Calculated properties

r2SCAN+U run on Ba3Bi2FeO9 [P-3m1] finished: largest spin moment within a sphere = 3.91 μB
r²SCAN run on SmPd2Al3 [P6/mmm] finished: resistivity times mean free path along worst axis = 14.3 ×10⁻¹⁶ Ω m²